{"compound": "hexagonal cobalt nickel indium antimonide (Co₂Ni₂InSb)", "space_group": "P6̄m2", "method": "GGA-PBEsol", "remark": "not the ground state", "electronic density of states near the Fermi level (within about 0.2 eV) [states/eV per atom]": 0.920, "spin polarization around the Fermi energy [%]": -41.67, "shear modulus (VRH average) [GPa]": 47.95, "aggregate Young's modulus Y (VRH) [GPa]": 130.9, "C11 [GPa]": 236.2, "C12 [GPa]": 156.8}
{"compound": "rhombohedral magnesium vanadium indium sulfide (Mg₂VIn₃S₈)", "space_group": "R3̄m", "system": "neutral Cu interstitial, 28-atom supercell, referenced to the pure elements", "method": "GGA-PBEsol", "formation energy [eV]": 0.30}
{"compound": "tetragonal lanthanum gold aluminum germanide (La₂Au₃Al₄Ge)", "space_group": "P4̄m2", "system": "neutral native Ge interstitial, simulation box of 30 atoms", "method": "GGA-PBEsol", "electronic density of states near the Fermi level (within about 0.4 eV) [states/eV per atom]": 0.317}
{"compound": "HfPt4S2Se8", "space_group": "Cm", "system": "sheet, 1 layer", "method": "HSE06+D3(BJ)", "remark": "doubtful: it includes the strain energy of another functional's geometry", "ΔEf [eV/atom]": -0.49}